{"compound": "Rb4Ag2Ti3F20", "space_group": "I-4m2, No. 119", "method": "r2SCAN+U", "atomic volume [Å³/atom]": 20}